First-principles data

[PBEsol] In3SbSe2 (space group I4/mmm), +2.4% uniaxial strain along [110], other dimensions held: mean density of states in a window of roughly ±0.2 eV centred on EF = 0.332 states/eV per atom, energy relative to the unstrained structure = 4.284 meV per atom, axial stress under uniaxial loading (tensile positive) = 2.139 GPa
[LDA] Cu2GaPSe4 (space group I-42m), on the lattice of Cu2GaAsSe4: mean density of states in a window of roughly ±0.2 eV centred on EF = 0.270 states/eV per atom
[WC] LiZrSe2 (space group P-3m1), +1.5% uniaxial strain along [0001]: mean density of states in a window of roughly ±0.2 eV centred on EF = 0.416 states/eV per atom, average vF = 5.056 10⁵ m/s
[PBEsol] MgTiIrZn (space group F-43m): mean density of states in a window of roughly ±0.2 eV centred on EF = 0.766 states/eV per atom, average vF = 3.126 10⁵ m/s, Voigt–Reuss–Hill shear modulus = 50.64 GPa, Young's modulus (Voigt–Reuss–Hill average) = 136.3 GPa, elastic constant C11 = 179.8 GPa, elastic constant C12 = 130.7 GPa
[PBEsol] NbMo2Si6 (space group C222): mean density of states in a window of roughly ±0.2 eV centred on EF = 0.281 states/eV per atom
[HSE06] HfAlC2 (space group P4/mmm), +2.4% uniaxial strain along [001], other dimensions held: mean density of states in a window of roughly ±0.2 eV centred on EF = 0.514 states/eV per atom, average vF = 4.687 10⁵ m/s, energy relative to the unstrained structure = 7.413 meV per atom, axial stress under uniaxial loading (tensile positive) = 8.076 GPa
[LDA] Cu3PSe4 (space group P-43m), +0.5% biaxial strain in the (001) plane: mean density of states in a window of roughly ±0.2 eV centred on EF = 0.376 states/eV per atom
[r2SCAN] TiNbPd4 (space group Pmmm): mean density of states in a window of roughly ±0.2 eV centred on EF = 0.680 states/eV per atom, ħω_p (directional average) = 4.768 eV, ρ0λ averaged over transport directions = 10.20 10⁻¹⁶ Ω m²
[LDA] HfTi2Al4 (space group I4/mmm): mean density of states in a window of roughly ±0.2 eV centred on EF = 0.750 states/eV per atom
[LDA] HfTiZnCu (space group P4mm): mean density of states in a window of roughly ±0.2 eV centred on EF = 0.419 states/eV per atom, average vF = 4.461 10⁵ m/s
[r2SCAN] InNi2Sn (space group P4/mmm): mean density of states in a window of roughly ±0.2 eV centred on EF = 0.320 states/eV per atom, average vF = 7.633 10⁵ m/s, ħω_p (directional average) = 6.079 eV, in-plane Drude plasma frequency = 5.944 eV, unscreened plasma frequency along c = 6.340 eV, ρ0λ averaged over transport directions = 11.63 10⁻¹⁶ Ω m²
[WC] Ti3Sn (space group Pm-3m), +1% uniaxial strain along [111]: mean density of states in a window of roughly ±0.2 eV centred on EF = 1.508 states/eV per atom